* MgZn$_2$Se$_3$ [P3m1], neutral missing Mg atom (v$_{Mg}$), vs. pure elements, 24 atoms/cell: DFT-LDA (remark: doubtful: it includes the strain energy of another functional's geometry) defect formation energy 4.6 eV
* Cd$_2$SnSe$_3$ [P-3m1]: GGA-PBE length of lattice vector a 4.143 Å, c-axis lattice parameter 10.06 Å